We ran r2SCAN meta-GGA on a (0 1 0)-oriented surface of TaRu6Ga5 (Cmmm, #65) (19.2 Å film) and found that its density of states within about 0.2 eV of the Fermi level is 0.691 states/eV per atom.